DFT (LDA) gives RuCo3Si4 in R3 (under biaxial strain of -2% in the (0001) plane) a net magnetic moment μ of 0.04 μB/atom.